Simulation summary

1. tetragonal copper dialuminide (I4/mcm), Si diffusion by exchange with a vacancy, on Al's site, paired with a vacancy of Al: r²SCAN (remark: not checked against measurements; an upper bound; activation energies built on it missed their lab check) migration barrier (in all three dimensions) 0.87 eV, top of the highest hop in which the guest moves (above the lowest guest-vacancy pair) 0.76 eV
2. NbN (P-6m2), Ru migration by the vacancy mechanism, on N's site, paired with a vacancy of N: optB86b-vdW on r2SCAN geometries (remark: not checked against measurements; a lower path may be missing; activation energies built on it missed their lab check) migration barrier (within the (001) plane) 3.26 eV, top of the highest hop in which the guest moves (above the lowest guest-vacancy pair) 2.06 eV
3. cassiterite (stannic oxide), interstitial Mg ($\mathrm{Mg_{i}}$) diffusion, path: the lowest for long-range travel along one line, charge +2: r²SCAN (remark: not checked against measurements) migration barrier 0.31 eV, migration volume (positive if pressure raises the barrier) 2.0 Å³, slope of the migration barrier with tensile biaxial strain in the (001) plane -32 meV/%, slope of the migration barrier with tensile strain under uniaxial stress along [100] -7 meV/%
4. β-silicon nitride (P6$_3$/m), interstitial Al ($\mathrm{Al_{i}}$) diffusion, path: the lowest for long-range travel along one line, charge +3: HSE (remark: not checked against measurements) migration barrier 0.24 eV, migration volume (positive if pressure raises the barrier) 0.8 Å³, slope of the migration barrier with tensile biaxial strain in the (001) plane -47 meV/%, slope of the migration barrier with tensile strain under uniaxial stress along [100] -13 meV/%
5. diamond cubic silicon (Fd-3m), interstitial Cr ($\mathrm{Cr_{i}}$) diffusion, path: the lowest for long-range travel, charge +1: r²SCAN migration barrier 0.78 eV
6. hexagonal palladium silicide (P-62m), Si-site vacancy: GGA-PBEsol (remark: the same calculation in r2SCAN missed its lab check on diffusion in compounds; the crystal distorts easily, so it may depend on the cell) migration barrier (along c) 0.05 eV, activation energy of diffusion, formation plus migration (along c, stoichiometric crystal at 300 °C) 1.81 eV
7. NiAl (Pm-3m), Hf migration by the vacancy mechanism, on Al's site, paired with a vacancy of Al: optB86b-vdW on r2SCAN geometries (remark: not checked against measurements; an upper bound; activation energies built on it missed their lab check) migration barrier (in all three dimensions) 1.95 eV, top of the highest hop in which the guest moves (above the lowest guest-vacancy pair) 1.32 eV
8. Ta vacancy on Si-terminated C40 TaSi2(10-12), ideal cut, lowest-energy termination: GGA-PBEsol (remark: the same calculation in r2SCAN missed its lab check on pure metals' adatoms; a lower path may exist; uses lower magnetic states in which it wasn't relaxed; this ideal face wouldn't be stable in equilibrium) migration barrier (along [010]) 3.83 eV, activation energy of diffusion, formation plus migration (along [010], stoichiometric crystal at 300 °C) 5.12 eV
9. Ta2AlC (P63/mmc), Ru migration by the interstitial mechanism: RPBE on r2SCAN geometries (remark: not checked against measurements) migration barrier (within the (001) plane) 0.38 eV, upper bound on the migration barrier (in all three dimensions) 8.41 eV, solution energy at the highest saddle (against bulk Ru) 1.74 eV
10. 4H-silicon carbide, Bi–vacancy pair moving on the Si sublattice, path: the lowest for long-range travel within one plane, charge -2: GGA-PBEsol (remark: not checked against measurements) migration barrier 3.68 eV
11. the Al adatom on Al/Y-terminated D019 Al3Y(0001), ideal cut: GGA-PBEsol (remark: the same calculation in r2SCAN missed its lab check on pure metals' adatoms; this ideal face wouldn't be stable in equilibrium) migration barrier 0.68 eV
12. rhombohedral Al$_5$Mo (R-3c), native Al interstitial: RPBE (remark: the same calculation in r2SCAN missed its lab check on diffusion in compounds) migration barrier (in the basal plane) 0.25 eV, activation energy of diffusion, formation plus migration (in the basal plane, stoichiometric crystal at 300 °C) 4.53 eV
13. diffusion of the Co self-interstitial along the Σ11 (113)[1-10] symmetric tilt grain boundary in fluorite CoSi2: GGA-PBEsol (remark: not checked against measurements) migration barrier (along [1-10]) 2.18 eV
14. diffusion of the Al vacancy along the Σ3 (111)[1-10] symmetric tilt grain boundary in CsCl-type IrAl: GGA-PBEsol (remark: not checked against measurements) migration barrier (along [1-10]) 0.98 eV, migration barrier (along [11-2]) 0.98 eV, migration barrier in the easiest direction minus the bulk's -1.47 eV, migration barrier in the easiest direction minus the bulk's, plus the segregation energy 0.23 eV
15. single Zr adatom on C49 ZrSi$_2$(001) with mixed Si/Zr termination, ideal cut: RPBE (remark: the same calculation in r2SCAN missed its lab check on pure metals' adatoms; its lowest form is Zr on Si's site plus Si adatom; a lower path may exist; uses lower magnetic states in which it wasn't relaxed; this ideal face wouldn't be stable in equilibrium) migration barrier (along [100]) 1.11 eV, activation energy of diffusion, formation plus migration (along [100], stoichiometric crystal at 300 °C) 3.02 eV, migration barrier counted from the lowest metastable state on its path (along [100]) 1.05 eV, saddle-point energy relative to the unreconstructed defect (along [100]) 1.05 eV, migration barrier (across [100]) 3.05 eV, activation energy of diffusion, formation plus migration (across [100], stoichiometric crystal at 300 °C) 4.96 eV
16. cubic copper (Fm-3m), bound pair of Cu vacancies: RPBE (remark: the same calculation in r2SCAN missed its lab check on diffusion in compounds, but not in pure metals) migration barrier 0.45 eV, activation energy of diffusion, formation plus migration 2.38 eV
17. zincblende Si$_{0.5}$Ge$_{0.5}$ (F-43m), interstitial Pt ($\mathrm{Pt_{i}}$) diffusion, an ordered alloy, path: the lowest for long-range travel, charge 0: HSE (remark: not checked against measurements) migration barrier 0.55 eV, migration volume (positive if pressure raises the barrier) -4.0 Å³, slope of the migration barrier with tensile biaxial strain in the (001) plane (minimum over orientations) 25 meV/%, slope of the migration barrier with tensile biaxial strain in the (001) plane (maximum over orientations) 33 meV/%, slope of the migration barrier with tensile strain under uniaxial stress along [110] (minimum over orientations) -13 meV/%, slope of the migration barrier with tensile strain under uniaxial stress along [110] (maximum over orientations) 45 meV/%
18. cubic scandium trialuminide (Pm-3m), V_Al-V_Sc divacancy: r²SCAN (remark: this method missed its lab check on diffusion in compounds; a lower path may exist) migration barrier 1.90 eV, activation energy of diffusion, formation plus migration (stoichiometric crystal at 300 °C) 4.44 eV
19. diffusion of the Si vacancy in bulk fluorite NiSi2: GGA-PBEsol (remark: not checked against measurements) migration barrier 1.25 eV
20. orthorhombic nickel monosilicide (Pnma), interstitial Li ($\mathrm{Li_{i}}$) diffusion, axes b < a < c: PBEsol on r2SCAN geometries (remark: not checked against measurements) migration barrier (along [010]) 1.36 eV, migration barrier (within the (100) plane) 1.53 eV, migration barrier (in all three dimensions) 1.53 eV, solution energy at the highest saddle (against bulk Li) 2.90 eV
21. argutite (germania), interstitial F ($\mathrm{F_{i}}$) diffusion, path: the lowest for long-range travel along one line, charge -1: GGA-PBEsol (remark: not checked against measurements) migration barrier 0.12 eV
22. the Ti adatom on Si/Ti-terminated Mn5Si3-type Ti5Si3(0001), ideal cut, lowest-energy termination: GGA-PBEsol (remark: the same calculation in r2SCAN missed its lab check on pure metals' adatoms; uses lower magnetic states in which it wasn't relaxed) migration barrier 1.42 eV, activation energy of diffusion, formation plus migration (stoichiometric crystal at 300 °C) 1.58 eV
23. cubic niobium metal (Im-3m), Al diffusion by exchange with a vacancy, on Nb's site, paired with a vacancy of Nb: RPBE on r2SCAN geometries (remark: not checked against measurements) migration barrier (in all three dimensions) 0.74 eV, top of the highest hop in which the guest moves (above the lowest guest-vacancy pair) 0.74 eV, solute-vacancy binding energy (positive if they attract) 0.27 eV
24. hexagonal rhenium (P6$_3$/mmc), Mo diffusion by exchange with a vacancy, on Re's site, paired with a vacancy of Re: PBEsol on r2SCAN geometries (remark: not checked against measurements) migration barrier (within the (001) plane) 1.72 eV, upper bound on the migration barrier (in all three dimensions) 1.79 eV, top of the highest hop in which the guest moves (above the lowest guest-vacancy pair) 0.91 eV, solute-vacancy binding energy (positive if they attract) 0.12 eV